DFT results

- Ag2CrO2 (space group P-3m1): r²SCAN G 44 GPa, Young's modulus E 119 GPa
- Y3Au3Sb4 (space group I-43d): r²SCAN net magnetization 0.00 μB per atom
- In11(CN2)3N9 (space group P31m), interstitial Ag: r²SCAN (remark: may include the filling of a band) binding energy of a single interstitial Ag atom -0.27 eV
- CuHf3S6 (space group P31m): r²SCAN volume 20.7 Å³ per atom
- La6InHf10Se6S20 (space group C2/m): r²SCAN crystal density 6.04 g/cc, energy relative to competing phases 9 meV/atom, cohesive energy of the solid 5.77 eV per atom, electronic DOS g(EF) 0.28 per eV per atom
- Mg15Ti16RuO48 (space group R3): r²SCAN volume 10.2 Å³ per atom
- L21 Ir2MnAl, (111) slab: r²SCAN γ_surf 2.80 J/m^2
- CuV2O6 (space group Cmmm): HSE calculated band-gap energy 3.59 eV